DFT results

formula; space group; theory; result
NaZrVO5 (sodium zirconium vanadium oxide); No. 15; r2SCAN meta-GGA; "Vzz at the Na nucleus -1.59 ×10²¹ V/m²; EFG asymmetry parameter η at the Na site 0.75; magnitude of the Na quadrupole coupling constant 3.99 MHz; highest pure quadrupole resonance frequency of sodium 2.18 MHz; Vzz at the Zr nucleus -19.7 ×10²¹ V/m²; EFG asymmetry parameter η at the Zr site 0.11"
Ca2LaScS4 (calcium lanthanum scandium sulfide); No. 10; r2SCAN meta-GGA; "avg. Bader charge (Ca) 1.45 e; avg. Bader charge (La) 1.65 e; avg. Bader charge (Sc) 1.68 e; avg. Bader charge (S) -1.56 e"
Zr-Nb-Al compound Zr2NbAl; No. 123; r2SCAN meta-GGA; "Im ε_inter at ħω = 0.5 eV 53; Im ε_inter at ħω = 0.75 eV 37; Im ε_inter at ħω = 1 eV 28; Im ε_inter at ħω = 1.25 eV 24; Im ε_inter at ħω = 1.5 eV 23; Im ε_inter at ħω = 2 eV 20"
K5Nb(CN)8; I-4; HSE06 hybrid DFT; calculated bandgap energy 2.67 eV
AsI; C2/m; r²SCAN + spin-orbit coupling; "valence-band spin splitting 0.00 meV; VB spin-splitting coefficient α 0.00 eV Å; SOC-induced conduction-band spin splitting 0.00 meV; conduction band spin splitting parameter αc 0.00 eV Å"
Ca-In-Ga compound Ca3In2Ga3; No. 63; r2SCAN meta-GGA; "perceptual lightness L* 81; CIELAB a* -1; CIE 1976 b* coordinate 0.00; CIELAB chroma 1"
half-Heusler MgNiBi; -; r2SCAN meta-GGA; bulk modulus K 78 GPa
Rb3CaGe2Cl9; No. 164; r²SCAN+rVV10 shifted to the HSE06 gap; "refractive index for 589 nm light polarised normal to the c axis 2.02; index of refraction for c-polarized light (589 nm) 2.00"